DFT results

zinc blende ZnSe (+1.6% biaxial strain in the (001) plane) was studied in DFT (PBEsol), where its elastic strain energy equals 2.559 meV per atom and its average of the two in-plane principal stresses (tension taken as positive) equals 1.196 GPa.
Within DFT (PBEsol), BN (F-43m) (+1.5% biaxial strain in the (001) plane) is found to have an elastic strain energy of 7.114 meV per atom and an average of the two in-plane principal stresses (tension taken as positive) of 12.65 GPa.
L12 MgAg3 (Pm-3m) (-2.4% biaxial strain in the (001) plane, other dimensions held) was studied in DFT (PBE) (remark: doubtful), where its elastic strain energy equals 12.50 meV per atom.
Within CHGNet 0.3.0 (machine-learned potential), fluorite-type AuGa2 (+3% uniaxial strain along [001]) is found to have an elastic strain energy of 0.445 meV per atom and a uniaxial stress (tension positive) of 0.147 GPa.